Calculated properties

PBEsol run on Co (cobalt metal) (P6₃/mmc, No. 194), free-standing 0.79 nm thick (0001) film, 4-atomic-layer slab, ordered N adsorption on the top side at a coverage of 9.6 × 10¹⁴ atoms/cm² finished: height of N above the film's highest atom = 0.98 Å, shortest distance from adsorbed N to Co = 1.73 Å